Calculated properties

We ran DFT-r2SCAN on the Ag2AlZr2 (301) surface in P4/mbm and found that its workfunction is 3.73 eV. When the (10-14) surface of Mg25Al2O28 in R-3m is calculated with DFT-r2SCAN (remark: may be polar), the γ_surf is 1.76 J m⁻². We ran r²SCAN+rVV10 on Rb3Au in Cmcm and found that its exfoliation energy is 21.0 meV/Å^2 and its exfoliation energy per unit area without the van der Waals term is 17.2 meV/Å^2. When B12Ba2KLiSe2 in C222_1 is calculated with DFT-r2SCAN, the G is 65 GPa and the Young's modulus is 151 GPa.